DFT results

Compound & Symmetry & Case & Functional & Remark & Result \\
\hline
hexagonal Mg$_3$Zn & P6$_3$/mmc, hexagonal & on the lattice of ZnPb3 & DFT-LDA & - & density of electronic states g(E) within roughly 0.2 eV on either side of the Fermi level 0.467 states/eV per atom \\
La3Al & Pm-3m & - & r²SCAN & - & density of electronic states g(E) within roughly 0.2 eV on either side of the Fermi level 1.317 states/eV per atom; mean Fermi speed 3.174 10⁵ m/s; G$_{VRH}$ 20.40 GPa; aggregate Young's modulus Y (VRH) 52.07 GPa; single-crystal elastic constant C11 59.21 GPa; single-crystal elastic constant C12 28.54 GPa \\
trigonal Al$_2$AgTi & P3m1, trigonal & - & PW91 & - & density of electronic states g(E) within roughly 0.2 eV on either side of the Fermi level 0.947 states/eV per atom \\
orthorhombic Pb$_2$SbVO$_6$ & Amm2, orthorhombic & +1% uniaxial strain along [010] & GGA-PBEsol & - & density of electronic states g(E) within roughly 0.2 eV on either side of the Fermi level 0.318 states/eV per atom; spin polarization around the Fermi energy 84.52 %; highest spin magnetic moment among all atomic sites 1.354 μ_B; strain energy 0.683 meV atom⁻¹; tension-positive uniaxial stress 1.851 GPa \\
orthorhombic TiTaN$_2$ & Imm2, orthorhombic & on the lattice of TaVN2 & GGA-PBEsol & - & density of electronic states g(E) within roughly 0.2 eV on either side of the Fermi level 0.625 states/eV per atom; mean Fermi speed 2.695 10⁵ m/s \\
monoclinic Mo$_2$TiHfSi$_4$ & Pm, monoclinic & - & GGA-PBE & doubtful & density of electronic states g(E) within roughly 0.2 eV on either side of the Fermi level 0.329 states/eV per atom \\
cubic BeAu & Pm$\bar{3}$m, cubic & - & DFT-LDA & - & density of electronic states g(E) within roughly 0.2 eV on either side of the Fermi level 0.227 states/eV per atom; mean Fermi speed 13.43 10⁵ m/s; ΔE relative to P213 -1.96 meV atom⁻¹ \\
monoclinic Sn$_2$Pd$_3$Ni$_3$ & Pm, monoclinic & - & DFT-LDA & - & density of electronic states g(E) within roughly 0.2 eV on either side of the Fermi level 0.490 states/eV per atom \\
trigonal SnHfBa$_2$Te$_6$ & P$\bar{3}$m1, trigonal & at 3 GPa & GGA-PBEsol & - & density of electronic states g(E) within roughly 0.2 eV on either side of the Fermi level 0.435 states/eV per atom \\
MoReS$_4$ & - & sheet & DFT-LDA & - & density of electronic states g(E) within roughly 0.2 eV on either side of the Fermi level 0.482 states/eV per atom \\
orthorhombic Ni$_3$Ru & Pmmn, orthorhombic & - & DFT-LDA & - & density of electronic states g(E) within roughly 0.2 eV on either side of the Fermi level 1.749 states/eV per atom \\
tetragonal WSi$_2$ & - & -1% biaxial strain in the (001) plane & r²SCAN & - & density of electronic states g(E) within roughly 0.2 eV on either side of the Fermi level 0.071 states/eV per atom \\
PtZnSeTe & P4/mmm & - & GGA-PBEsol & - & density of electronic states g(E) within roughly 0.2 eV on either side of the Fermi level 0.341 states/eV per atom; mean Fermi speed 9.540 10⁵ m/s \\
monoclinic Bi$_2$Cs$_3$ & C2/c, monoclinic & +1% uniaxial strain along [100] & r²SCAN & - & density of electronic states g(E) within roughly 0.2 eV on either side of the Fermi level 1.178 states/eV per atom \\
Janus PtSSe & - & +2.4% biaxial strain in the (0001) plane, other dimensions held & DFT-LDA & doubtful & density of electronic states g(E) within roughly 0.2 eV on either side of the Fermi level 0.169 states/eV per atom \\
tetragonal Ni$_3$PtSi$_4$ & P4/mmm, tetragonal & - & DFT-LDA & - & density of electronic states g(E) within roughly 0.2 eV on either side of the Fermi level 0.320 states/eV per atom \\
cubic AlRu$_2$Nb & Fm$\bar{3}$m, cubic & - & GGA-PBE & - & density of electronic states g(E) within roughly 0.2 eV on either side of the Fermi level 0.077 states/eV per atom \\
cubic NbZrSnBaO$_6$ & F$\bar{4}$3m, cubic & - & GGA-PBE & - & density of electronic states g(E) within roughly 0.2 eV on either side of the Fermi level 0.340 states/eV per atom \\
ThCr2Si2-type LaCo2P2 & I4/mmm & +2% biaxial strain in the (110) plane & GGA-PBE & - & density of electronic states g(E) within roughly 0.2 eV on either side of the Fermi level 0.814 states/eV per atom \\
orthorhombic NbZr$_2$HfSi$_4$ & Pmmm, orthorhombic & - & GGA-PBEsol & - & density of electronic states g(E) within roughly 0.2 eV on either side of the Fermi level 0.502 states/eV per atom \\
rhombohedral TaZrC$_2$ & R$\bar{3}$m, rhombohedral & +4.5% shear strain between [1-100] and [0001] & GGA-PBEsol & - & density of electronic states g(E) within roughly 0.2 eV on either side of the Fermi level 0.272 states/eV per atom; mean Fermi speed 7.391 10⁵ m/s \\
TiZrSb$_2$Br$_2$ & - & sheet & DFT-LDA & doubtful & density of electronic states g(E) within roughly 0.2 eV on either side of the Fermi level 0.644 states/eV per atom \\
cubic NiNaCs$_2$F$_6$ & Fm$\bar{3}$m, cubic & - & GGA-PBE & - & density of electronic states g(E) within roughly 0.2 eV on either side of the Fermi level 0.506 states/eV per atom; spin polarization around the Fermi energy 99.99 %; highest spin magnetic moment among all atomic sites 0.796 μ_B \\
VPtS2Se2 & C2/m & - & DFT-LDA & - & density of electronic states g(E) within roughly 0.2 eV on either side of the Fermi level 0.464 states/eV per atom; spin polarization around the Fermi energy 59.68 %; highest spin magnetic moment among all atomic sites 1.112 μ_B \\
CdMnBi2 & P4/nmm & - & GGA-PBEsol & - & density of electronic states g(E) within roughly 0.2 eV on either side of the Fermi level 0.651 states/eV per atom; highest spin magnetic moment among all atomic sites 3.542 μ_B \\
hexagonal Ti$_2$SiPb & P$\bar{6}$m2, hexagonal & -1.5% biaxial strain in the (0001) plane, other dimensions held & r2SCAN+rVV10 & - & density of electronic states g(E) within roughly 0.2 eV on either side of the Fermi level 0.601 states/eV per atom \\
nickeline (NiAs) & P6$_3$/mmc, hexagonal & +2% biaxial strain in the (10-10) plane & GGA-PBEsol & - & density of electronic states g(E) within roughly 0.2 eV on either side of the Fermi level 0.558 states/eV per atom; mean Fermi speed 5.519 10⁵ m/s; strain energy 5.772 meV atom⁻¹; mean in-plane stress σ$_∥$ (positive = tensile) 3.457 GPa \\
MgSi3 & P-6m2 & - & rSCAN & - & density of electronic states g(E) within roughly 0.2 eV on either side of the Fermi level 0.407 states/eV per atom \\
ZrTiSi2 & Pmc21 & - & GGA-PBE & - & density of electronic states g(E) within roughly 0.2 eV on either side of the Fermi level 0.290 states/eV per atom \\
tetragonal Au$_2$LiAs$_2$ & I4/mmm, tetragonal & - & r²SCAN & - & density of electronic states g(E) within roughly 0.2 eV on either side of the Fermi level 0.213 states/eV per atom \\
rock-salt ZnS & - & - & GGA-PBEsol & - & density of electronic states g(E) within roughly 0.2 eV on either side of the Fermi level 0.133 states/eV per atom; energy per atom referenced to form 1 in space group P63mc 268.3 meV atom⁻¹ \\
tetragonal AlGaNi$_6$ & P4/mmm, tetragonal & -2% biaxial strain in the (001) plane & GGA-PBEsol & - & density of electronic states g(E) within roughly 0.2 eV on either side of the Fermi level 0.939 states/eV per atom; spin polarization around the Fermi energy -36.37 %; highest spin magnetic moment among all atomic sites 0.226 μ_B; strain energy 6.909 meV atom⁻¹; mean in-plane stress σ$_∥$ (positive = tensile) -5.042 GPa \\